Relaxed structures from a DFT study of an ordered monolayer of the sulfonic acid C12H26O3S (R-SO3H → RSO3* + ½ H2, R = dodecyl) on bare Au(111)

They can include metastable forms, forms that only their symmetry keeps from distorting, and reference structures, such as a clean host or a free molecule. Many lattices were held, and may come from another functional. Learned potentials proposed many of the starting structures, and made any amorphous part.

A slab (12 Au, 12 C, 25 H, 3 O and 1 S atoms), relaxed in rev-vdW-DF2 with the first 6 atoms held:
53
Lattice="0 5.0219 0 -4.3491 -2.5109 0 0 0 42" pbc="T T F"
Au -1.45 -0.837 1
Au -2.899 1.674 1
Au 0 1.674 1
Au -2.899 -1.674 3.367
Au -1.45 0.837 3.367
Au 0 3.348 3.367
Au -1.451 2.5 5.749
Au -2.906 -0.001 5.761
Au 0 5.019 5.761
Au -1.452 -0.835 8.076
Au -2.917 1.649 8.122
Au -4.343 -0.857 8.155
O -1.511 4.005 10.326
O -2.747 1.856 10.449
O -0.289 1.889 10.733
S -1.555 2.625 10.888
H -2.843 -1.619 12.634
H -0.66 -0.287 12.57
C -1.842 2.94 12.628
H -1.897 1.955 13.121
C -0.79 3.862 13.236
H -4.162 0.834 13.267
H -2.195 -0.21 14.578
H -0.045 1.126 14.607
C -1.203 4.32 14.637
C -0.207 0.262 15.281
H -1.344 3.442 15.297
H -3.57 2.277 15.377
H -1.651 1.256 16.547
H -3.856 0.085 16.631
C -0.663 0.765 16.65
C -4.035 -0.773 17.308
H -0.829 -0.099 17.323
H -3.051 -1.267 17.433
H -1.153 2.752 18.532
H -3.353 1.566 18.664
C -0.172 2.254 18.662
C -3.551 0.71 19.337
H -0.361 1.395 19.335
H -2.573 0.209 19.48
H -0.684 4.239 20.539
C -4.056 1.226 20.684
H -2.898 3.055 20.719
H -4.26 0.366 21.351
C -3.092 2.186 21.377
H -2.111 1.687 21.508
H -0.218 0.675 22.598
C -3.594 2.677 22.734
H -2.406 -0.517 22.818
C -2.615 -1.407 23.434
H -3.8 1.805 23.382
H -1.651 3.112 23.621
H -3.005 -1.062 24.404

A slab (12 Au, 12 C, 25 H, 3 O and 1 S atoms), relaxed in rev-vdW-DF2 with the first 6 atoms held:
53
Lattice="0 5.0219 0 -4.3491 -2.5109 0 0 0 42" pbc="T T F"
Au -1.45 -0.837 1
Au -2.899 1.674 1
Au 0 1.674 1
Au -2.899 -1.674 3.367
Au -1.45 0.837 3.367
Au 0 3.348 3.367
Au -2.899 0.001 5.76
Au -0.002 0.005 5.761
Au -1.445 2.519 5.751
Au -4.331 -0.832 8.119
Au -2.916 1.68 8.088
Au -1.45 -0.81 8.154
O -2.696 1.717 10.361
O -0.218 1.726 10.452
O -1.473 3.849 10.673
S -1.474 2.39 10.881
C -1.568 2.065 12.641
H -3.714 2.192 12.626
H -1.465 0.969 12.703
H -0.678 2.535 13.091
H -2.917 -1.374 13.241
C -2.879 2.543 13.259
H -0.848 -0.415 14.708
H -2.961 0.911 14.674
C -3.035 2.016 14.689
H -2.189 2.364 15.315
H -0.07 1.008 15.413
C -0.004 4.925 15.352
H -0.109 3.22 16.679
C -0.181 4.324 16.747
H -2.343 -0.616 16.761
C -1.501 -0.323 17.419
H -3.686 2.128 17.394
H -1.566 0.78 17.515
H -1.619 2.953 18.69
C -1.685 -0.967 18.793
H -3.848 -0.878 18.805
C -3.006 -0.605 19.471
H -0.843 4.344 19.451
H -3.067 0.494 19.595
H -3.135 2.642 20.701
C -3.193 -1.281 20.829
H -1.007 1.32 20.857
H -2.347 -1.013 21.492
C -0.159 1.589 21.517
H -0.218 2.688 21.645
H -0.297 4.837 22.744
C -0.341 0.912 22.876
H -2.519 1.02 22.949
H -3.836 -1.339 23.528
C -1.648 1.295 23.566
H -1.699 2.383 23.74
H -1.754 0.794 24.541

A slab (12 Au, 12 C, 25 H, 3 O and 1 S atoms), relaxed in rev-vdW-DF2 with the first 6 atoms held:
53
Lattice="0 5.0219 0 -4.3491 -2.5109 0 0 0 42" pbc="T T F"
Au -1.45 -0.837 1
Au -2.899 1.674 1
Au 0 1.674 1
Au -2.899 -1.674 3.367
Au -1.45 0.837 3.367
Au 0 3.348 3.367
Au -1.474 2.497 5.742
Au -2.911 -0.006 5.763
Au -0.013 5.013 5.758
Au -1.581 -0.836 8.119
Au -2.995 1.628 8.135
Au -0.071 1.57 8.111
O -0.763 2.91 9.979
O -2.866 1.752 10.509
S -1.732 2.523 11.089
H -0.586 0.535 11.524
O -2.123 3.686 11.861
C -0.764 1.446 12.117
H -4.154 -0.536 12.226
H -2.38 0.644 13.318
C -1.4 1.127 13.465
H -0.247 4.334 13.599
H -1.57 2.058 14.034
C -0.471 0.186 14.238
H -3.851 -1.818 14.413
H -2.014 -0.802 15.388
C -1.042 -0.3 15.567
H -4.226 0.392 15.613
H -1.263 0.564 16.224
C -0.095 3.759 16.281
H -3.471 1.751 16.446
H -1.592 2.723 17.454
H -3.781 -1.084 17.622
C -0.622 3.234 17.615
C -4 -0.236 18.301
H -0.839 4.085 18.289
H -3.031 0.278 18.457
H -1.121 1.213 19.483
C -0.157 1.737 19.639
H -3.294 2.455 19.645
C -3.519 -1.719 20.321
H -0.382 2.585 20.314
H -2.556 -1.192 20.468
H -0.613 -0.292 21.52
C -4.008 -2.257 21.665
H -2.762 0.999 21.678
H -4.244 -1.41 22.337
C -2.998 1.845 22.35
H -2.049 2.396 22.486
H -0.064 3.247 23.588
C -3.481 1.316 23.699
H -2.733 0.659 24.17
H -3.689 2.144 24.397

A slab (28 Au, 24 C, 50 H, 6 O and 2 S atoms), relaxed in rev-vdW-DF2 with the first 14 atoms held:
110
Lattice="-2.8994 10.0437 0 -4.3491 -2.5109 0 0 0 42" pbc="T T F"
Au -4.349 -0.837 1
Au -1.45 -0.837 1
Au -2.899 1.674 1
Au -4.349 4.185 1
Au -1.45 4.185 1
Au -5.799 6.696 1
Au -2.899 6.696 1
Au -2.899 -1.674 3.367
Au -4.349 0.837 3.367
Au -1.45 0.837 3.367
Au -5.799 3.348 3.367
Au -2.899 3.348 3.367
Au -4.349 5.859 3.367
Au -2.899 8.37 3.367
Au -4.354 2.537 5.75
Au -1.439 2.53 5.748
Au -2.921 5.036 5.744
Au -4.345 -2.498 5.759
Au -2.89 0.036 5.781
Au -5.803 5.048 5.753
Au -4.367 7.572 5.763
Au -4.362 -0.792 8.083
Au -2.934 1.699 8.128
Au -4.39 4.247 8.141
Au -1.472 4.256 8.104
Au -2.916 6.714 8.144
Au -4.338 9.18 8.142
Au -5.79 6.697 8.192
O -2.374 2.776 10.191
O -4.231 -1.009 10.302
O -1.3 -0.54 10.389
O -4.572 3.885 10.432
S -0.102 0.167 10.944
O -6.144 6.866 10.948
H -2.343 5.452 11.024
S -3.37 3.357 11.157
C -2.533 4.758 11.861
O -3.717 2.426 12.22
H -1.554 4.375 12.192
H -1.652 0.983 12.441
H -3.841 -0.092 12.569
C -0.634 0.591 12.606
H -4.25 5.843 12.613
H -2.214 7.297 12.819
C -3.298 5.431 12.993
H -0.704 -0.365 13.151
C -4.102 -0.881 13.294
H -3.156 -1.343 13.633
C -2.437 6.543 13.598
H -3.545 4.683 13.769
H -5.808 3.609 13.899
H -1.447 2.697 14.096
H -3.704 1.581 14.397
C -4.848 -0.243 14.473
H -4.059 7.654 14.509
H -6.294 6.538 14.654
C -3.085 7.216 14.805
C -4.042 0.859 15.16
H -0.79 1.494 15.209
C -6.554 5.788 15.426
H -3.124 0.428 15.608
H -3.322 6.452 15.572
H -5.591 5.341 15.74
H -1.425 4.497 15.797
H -3.791 3.486 16.059
C -4.833 1.6 16.237
H -3.835 9.418 16.302
H -3.197 -1.709 16.424
C -2.857 9 16.615
C -4.053 2.759 16.854
H -5.14 0.894 17.033
H -3.085 2.385 17.245
C -6.353 7.604 17.215
H -3.091 8.253 17.4
H -5.767 3.859 17.592
H -5.388 7.187 17.562
H -3.766 5.369 17.802
H -0.774 1.185 18.018
C -4.802 3.477 17.976
H -3.093 0.162 18.168
C -4.146 -1.716 18.368
C -4.005 4.626 18.59
H -5.062 2.747 18.767
H -3.027 4.245 18.945
C -3.33 -0.571 18.962
H -0.038 0.064 19.166
H -2.354 -0.956 19.316
H -5.7 5.706 19.393
H -3.675 7.207 19.58
C -4.724 5.321 19.745
H -5.031 0.502 19.758
H -3.04 2.04 19.901
C -4.045 0.139 20.111
C -3.919 6.462 20.364
H -4.959 4.576 20.529
C -3.257 1.308 20.701
H -2.945 6.073 20.721
H -4.266 -0.593 20.914
H -2.275 0.944 21.054
H -5.619 7.532 21.158
H -3.605 9.072 21.351
H -4.976 2.374 21.52
C -4.642 7.16 21.516
C -3.992 1.998 21.849
C -3.841 8.314 22.117
H -3.421 2.854 22.244
H -4.871 6.417 22.302
H -2.884 7.959 22.532
H -4.17 1.297 22.682
H -4.395 8.816 22.926

A slab (28 Au, 24 C, 50 H, 6 O and 2 S atoms), relaxed in rev-vdW-DF2 with the first 14 atoms held:
110
Lattice="-2.8994 10.0437 0 -4.3491 -2.5109 0 0 0 42" pbc="T T F"
Au -4.349 -0.837 1
Au -1.45 -0.837 1
Au -2.899 1.674 1
Au -4.349 4.185 1
Au -1.45 4.185 1
Au -5.799 6.696 1
Au -2.899 6.696 1
Au -2.899 -1.674 3.367
Au -4.349 0.837 3.367
Au -1.45 0.837 3.367
Au -5.799 3.348 3.367
Au -2.899 3.348 3.367
Au -4.349 5.859 3.367
Au -2.899 8.37 3.367
Au -4.335 2.538 5.735
Au -2.894 5.064 5.717
Au -4.328 -2.462 5.786
Au -2.915 0.042 5.791
Au -1.449 2.526 5.762
Au -5.809 5.081 5.757
Au -4.345 7.574 5.755
Au -1.449 -0.737 8.134
Au -4.329 4.267 8.083
Au -1.452 4.294 8.102
Au -2.868 6.811 8.097
Au -4.359 -0.728 8.19
Au -2.922 1.784 8.159
Au -5.787 6.806 8.179
O -2.946 6.242 10.252
O -4.726 -0.866 10.433
O -2.852 1.973 10.397
O -5.374 6.8 10.433
H -4.886 4.231 11.155
S -4.122 6.45 11.187
S -1.617 1.856 11.258
H -2.151 -0.414 11.438
C -4.364 4.837 11.919
H -3.352 4.423 12.063
C -1.792 0.325 12.175
O -1.51 2.976 12.175
O -3.826 7.412 12.225
H -0.765 0.047 12.462
H -5.79 2.855 12.995
H -6.134 5.381 13.037
H -3.726 0.761 13.052
C -5.155 4.912 13.219
H -3.179 -1.69 13.308
C -2.729 0.423 13.377
C -5.352 3.504 13.776
H -4.612 5.54 13.945
H -4.365 3.059 14.009
C -2.835 -0.949 14.054
H -2.338 1.171 14.09
H -4.725 8.753 14.35
H -2.387 3.889 14.767
H -2.883 6.389 14.771
H -4.778 -0.674 14.976
C -1.886 5.976 15.019
H -7.013 6.924 15.103
C -3.76 -0.993 15.269
C -2.024 4.559 15.57
H -5.368 1.669 15.84
H -5.821 4.129 15.801
C -6.707 7.649 15.883
H -3.42 -0.265 16.031
H -5.683 7.349 16.182
H -3.331 2.336 16.538
H -3.959 4.794 16.512
H -1.422 0.26 16.784
C -2.941 4.45 16.783
H -3.572 7.89 16.893
C -0.393 -0.017 17.084
C -3.007 3.03 17.339
H -1.986 2.706 17.621
H -2.594 5.139 17.577
C -3.297 8.618 17.681
H -4.449 -1.799 17.866
H -6.617 5.838 17.991
H -4.222 0.749 18.326
H -4.962 3.171 18.259
C -3.932 2.881 18.544
H -2.375 -1.335 18.556
H -4.493 6.317 18.685
C -4.243 8.456 18.87
C -3.936 1.467 19.121
H -3.624 3.596 19.331
H -2.904 1.193 19.414
C -4.224 7.05 19.469
H -3.979 9.192 19.655
H -3.19 6.796 19.777
H -1.556 4.039 20.021
H -0.729 1.661 20.113
C -4.866 1.288 20.32
H -6.199 7.11 20.348
H -5.385 4.739 20.489
C -5.163 6.879 20.662
C -4.814 -0.123 20.905
H -4.6 2.022 21.106
H -3.772 -0.357 21.193
C -5.123 5.477 21.269
H -4.911 7.625 21.441
H -4.085 5.241 21.574
H -2.434 2.431 21.843
C -1.389 2.197 22.107
H -2.751 8.069 22.181
H -1.361 1.161 22.482
C -6.062 5.317 22.463
H -1.099 2.864 22.936
H -6.053 4.287 22.856
H -5.776 5.994 23.285

A slab (28 Au, 24 C, 50 H, 6 O and 2 S atoms), relaxed in rev-vdW-DF2 with the first 14 atoms held:
110
Lattice="-2.8994 10.0437 0 -4.3491 -2.5109 0 0 0 42" pbc="T T F"
Au -4.349 -0.837 1
Au -1.45 -0.837 1
Au -2.899 1.674 1
Au -4.349 4.185 1
Au -1.45 4.185 1
Au -5.799 6.696 1
Au -2.899 6.696 1
Au -2.899 -1.674 3.367
Au -4.349 0.837 3.367
Au -1.45 0.837 3.367
Au -5.799 3.348 3.367
Au -2.899 3.348 3.367
Au -4.349 5.859 3.367
Au -2.899 8.37 3.367
Au -4.353 -2.451 5.711
Au -5.787 5.043 5.744
Au -4.334 7.563 5.71
Au -2.91 0.055 5.765
Au -4.32 2.542 5.812
Au -1.446 2.567 5.815
Au -2.871 5.047 5.759
Au -4.294 -0.758 8.135
Au -1.414 -0.788 8.071
Au -4.317 4.258 8.134
Au -5.77 6.787 8.07
Au -2.833 6.841 8.108
Au -2.848 1.747 8.224
Au -1.409 4.276 8.207
O -3.635 5.878 10.076
O -4.417 -1.54 10.27
O -2.506 1.425 10.497
O -1.441 4.801 10.499
H -4.967 8.833 10.849
S -2.604 5.493 11.141
S -1.26 0.98 11.205
H -3.584 3.416 11.471
C -1.474 -0.75 11.66
H -3.364 8.852 11.657
O -2.226 6.642 11.944
C -3.496 4.305 12.118
H -4.5 4.74 12.237
O -0.997 1.74 12.408
H -5.869 7.172 12.577
C -2.163 -0.907 13.013
H -3.14 -0.399 12.997
H -3.773 2.01 13.322
H -1.812 3.645 13.311
H -4.275 7.147 13.338
C -5.255 7.658 13.36
C -2.855 3.96 13.455
H -1.546 -0.418 13.787
C -3.665 2.815 14.074
H -2.857 4.844 14.118
H -4.692 3.169 14.29
H -2.374 8.002 14.304
C -5.905 7.451 14.728
H -3.985 -2.078 14.753
H -5.105 5.462 15.005
H -2.055 1.798 15.092
C -6.087 5.973 15.072
H -4.172 0.384 15.198
C -3.046 2.226 15.339
H -5.283 7.938 15.506
C -3.938 1.152 15.96
H -3.212 6.318 15.994
H -2.86 3.027 16.08
H -4.911 1.605 16.234
C -6.68 5.724 16.458
H -3.303 8.761 16.545
H -5.913 3.71 16.623
C -2.53 6.749 16.753
H -2.401 -0.045 16.903
H -4.568 -1.292 17.155
C -3.331 0.483 17.191
H -6.023 6.173 17.229
H -3.966 4.548 17.629
C -4.284 -0.497 17.871
H -3.023 1.259 17.916
H -0.878 2.539 18.124
C -3.079 6.45 18.148
H -2.31 4.434 18.236
H -4.043 6.979 18.287
C -3.276 4.955 18.394
H -2.392 6.865 18.912
H -5.644 8.423 18.892
C -3.707 -1.131 19.135
H -3.423 9.606 19.054
H -4.599 2.673 19.224
C -0.29 0.359 19.786
H -2.947 2.629 19.849
C -3.808 4.605 19.784
H -3.461 -0.336 19.866
H -4.794 5.087 19.935
H -1.258 0.842 20.022
C -3.937 3.097 20.004
H -3.139 5.033 20.556
H -5.97 6.829 20.83
H -3.677 7.9 20.905
C -6.964 7.263 21.054
C -4.467 2.722 21.386
H -4.547 1.629 21.506
H -5.467 3.152 21.559
C -3.51 8.693 21.658
H -3.883 -1.99 21.808
H -1.607 -0.923 21.87
H -3.802 3.1 22.181
H -6.287 5.125 22.741
C -2.931 8.078 22.931
H -3.581 7.284 23.331
H -2.807 8.84 23.718

A slab (16 Au, 12 C, 25 H, 3 O and 1 S atoms), relaxed in rev-vdW-DF2 with the first 8 atoms held:
57
Lattice="-2.8994 5.0219 0 -4.3491 -2.5109 0 0 0 42" pbc="T T F"
Au -4.349 -0.837 1
Au -1.45 -0.837 1
Au -5.799 1.674 1
Au -2.899 1.674 1
Au -2.899 -1.674 3.367
Au -4.349 0.837 3.367
Au -1.45 0.837 3.367
Au -2.899 3.348 3.367
Au -2.904 0.007 5.732
Au -7.244 2.509 5.739
Au -4.353 2.503 5.754
Au -1.472 2.524 5.777
Au -4.343 -0.832 8.103
Au -1.448 -0.813 8.104
Au -5.822 1.691 8.141
Au -2.885 1.678 8.133
O -5.47 2.217 10.331
O -3.151 1.294 10.352
H -5.132 -0.443 11.183
S -4.322 1.747 11.19
C -4.911 0.267 12
O -3.951 2.747 12.171
H -2.96 -0.529 12.519
H -5.873 0.554 12.457
H -0.329 0.178 12.793
C -3.925 -0.315 13.008
C -4.5 -1.603 13.606
H -3.736 0.426 13.807
H -1.143 1.118 14.05
H -5.5 2.587 14.225
H -2.95 3.309 14.401
C -6.494 2.787 14.665
C -2.735 4.006 15.233
H -3.425 -1.51 15.485
H -3.717 4.224 15.696
H -5.201 0.584 15.801
H -2.636 1.324 15.942
C -6.188 0.799 16.256
C -2.446 2.012 16.79
H -5.987 1.486 17.102
H -3.44 2.227 17.228
H -4.934 -1.428 17.392
H -2.385 -0.677 17.497
C -1.578 1.302 17.829
C -2.202 0.007 18.35
H -1.389 1.988 18.679
H -3.199 0.227 18.778
H -3.251 4.09 18.967
H -5.06 2.339 19.054
C -1.349 -0.71 19.395
C -4.877 3.017 19.909
H -1.167 -0.029 20.25
H -5.872 3.241 20.335
H -3.024 2.053 20.544
C -4.018 2.304 20.952
H -4.486 1.366 21.293
H -3.86 2.942 21.837

A slab (16 Au, 12 C, 25 H, 3 O and 1 S atoms), relaxed in rev-vdW-DF2 with the first 8 atoms held:
57
Lattice="5.7987 0 0 2.8994 5.0219 0 0 0 42" pbc="T T F"
Au 2.899 1.674 1
Au 5.799 1.674 1
Au 4.349 4.185 1
Au 7.248 4.185 1
Au 1.45 0.837 3.367
Au 4.349 0.837 3.367
Au 2.899 3.348 3.367
Au 5.799 3.348 3.367
Au 1.463 2.492 5.722
Au 4.361 2.492 5.737
Au 2.921 4.99 5.729
Au 5.804 5.009 5.762
Au 2.951 1.598 8.119
Au 5.844 1.61 8.091
Au 4.395 4.125 8.141
Au 7.292 4.129 8.111
O 2.613 2.12 10.298
O 4.253 4.001 10.41
H 5.395 1.583 11.021
S 3.493 2.962 11.193
C 4.719 1.834 11.862
H 4.159 0.923 12.133
O 2.722 3.548 12.267
H 6.027 3.325 12.738
H 1.377 1.097 12.776
C 5.486 2.414 13.048
C 6.477 1.378 13.587
H 5.932 0.451 13.843
H 4.768 2.705 13.836
H 3.173 0.578 14.4
H 1.983 2.806 14.559
C 1.473 1.856 14.801
C 2.506 0.821 15.252
H 4.89 4.895 15.505
H 6.579 2.076 15.637
H 7.939 4.992 16.039
H 3.881 2.211 16.183
C 3.354 1.27 16.442
C 4.375 0.222 16.889
H 6.744 4.304 17.142
H 2.691 1.523 17.292
H 3.97 4.337 17.699
H 5.77 1.59 17.821
C 5.222 0.663 18.083
C 3.318 4.623 18.549
H 2.768 3.702 18.828
H 4.555 0.937 18.923
H 5.844 3.745 19.282
H 1.828 0.974 19.457
C 1.291 0.042 19.726
C 5.207 4.001 20.15
H 4.67 3.07 20.413
H 0.646 0.3 20.588
H 3.739 0.338 21.083
C 6.087 4.435 21.322
H 6.828 3.661 21.58
H 5.481 4.634 22.221

A slab (16 Au, 12 C, 25 H, 3 O and 1 S atoms), relaxed in rev-vdW-DF2 with the first 8 atoms held:
57
Lattice="-2.8994 5.0219 0 -4.3491 -2.5109 0 0 0 42" pbc="T T F"
Au -4.349 -0.837 1
Au -1.45 -0.837 1
Au -5.799 1.674 1
Au -2.899 1.674 1
Au -2.899 -1.674 3.367
Au -4.349 0.837 3.367
Au -1.45 0.837 3.367
Au -2.899 3.348 3.367
Au -7.244 2.512 5.748
Au -4.335 2.508 5.745
Au -2.893 -0.014 5.756
Au -1.447 2.488 5.752
Au -4.332 -0.888 8.126
Au -5.761 1.642 8.104
Au -2.847 1.666 8.144
Au -4.303 4.126 8.11
O -3.588 0.378 10.205
O -1.309 -0.599 10.361
S -2.498 -0.096 11.142
H -6.333 2.781 11.177
C -3.161 -1.529 11.977
O -2.121 0.916 12.109
H -4.098 -1.192 12.451
H -4.12 2.653 12.453
H -5.862 0.884 12.789
C -5.067 2.891 12.966
C -5.648 1.618 13.59
H -4.837 3.632 13.754
H -6.624 1.848 14.062
H -3.737 0.778 14.161
H -1.177 1.5 14.397
C -4.719 0.983 14.627
C -5.297 -0.305 15.217
H -4.524 1.71 15.441
H -1.921 2.428 15.697
H -3.401 -1.205 15.763
H -0.83 -0.468 15.957
C -4.38 -0.987 16.233
C -0.627 0.231 16.794
H -4.165 -0.289 17.066
H -1.614 0.451 17.245
H -6.002 1.825 17.379
H -3.442 2.569 17.524
C -2.641 4.556 17.827
C -3.254 3.263 18.368
H -6.792 2.739 18.669
H -4.248 3.482 18.804
H -1.389 2.349 18.977
H -3.174 0.578 19.083
C -2.385 2.561 19.411
C -2.996 1.261 19.935
H -2.205 3.249 20.261
H -3.992 1.474 20.365
H -1.127 0.326 20.564
C -2.122 0.562 20.976
H -2.575 -0.381 21.32
H -1.97 1.205 21.86
